Computed values

[PBEsol] Y2Au2Zn (Cmmm): θD from the mean sound velocity = 159.1 K
[PBEsol] CoGaS (Pmn2₁): θD from the mean sound velocity = 459.1 K
[PBEsol] MgCdZn2Te4 (P3m1): θD from the mean sound velocity = 188.6 K
[HISS] LuPd₂Ag (P4/mmm): θD from the mean sound velocity = 260.9 K
[PBEsol] YScAg (I4mm): θD from the mean sound velocity = 246.0 K
[PBEsol] ZrTi3B4 (Pmm2): θD from the mean sound velocity = 834.4 K
[PBEsol] NbRh₂Al (P4/mmm): θD from the mean sound velocity = 474.8 K
[PBEsol] Hf₄TaNbC₆ (C2/m): θD from the mean sound velocity = 591.5 K